DFT (LDA) run on Li3Ga (space group Fm-3m) (remark: doubtful) finished: volume = 14.6 Å³ per atom
SevenNet-0 (machine-learned potential) run on monoclinic Ni₆Pt₂GeSi₇ (space group Pm), -1% biaxial strain in the (001) plane finished: volume = 13.1 Å³ per atom
DFT-PBE run on monoclinic ZnHg₂Te₃ (space group C2), +2% biaxial strain in the (100) plane finished: volume = 32.7 Å³ per atom
PET-OMAD-S (machine-learned potential) run on PtNi3Si4 (space group R3) finished: volume = 12.0 Å³ per atom
DFT-PBE run on cubic SnAg (space group Pm-3m) finished: volume = 22.6 Å³ per atom
DFT-PBE run on rhombohedral ZrHf₄CN₄ (space group R3m), -1% biaxial strain in the (0001) plane finished: volume = 11.8 Å³ per atom
DFT-PBE run on trigonal Al₂Y₃BN₆ (space group P3m1) finished: volume = 13.8 Å³ per atom
DFT-PBEsol run on MgZnW2O8 (space group P2), +2.4% uniaxial strain along [001] finished: volume = 11.1 Å³ per atom